Simulation summary

We ran PET-OMAD-S (machine-learned potential) on N2NbTa (space group P-6m2) and found that its softest optical mode frequency at q = 0 (negative if unstable) is 158.4 cm⁻¹.
We ran DFT (r2SCAN) on Ba2O6PbZr (space group Fm-3m) and found that its lattice parameter a is 8.489 Å, its ρ_calc is 7.264 g/cm3, its mean nearest-neighbor separation is 2.275 Å, its shortest Ba–X distance (X in the first shell) is 3.002 Å and its longest Ba–neighbour distance in the first coordination sphere is 3.002 Å.
When Zn2SSe (space group P3m1) is calculated with hybrid DFT (HSE06), the computed E_gap is 2.75 eV.
When As2GaIn2P (space group Immm) (at 1 GPa) is calculated with DFT (LDA), the DOS near EF (about ±0.2 eV) is 0.523 states/eV per atom.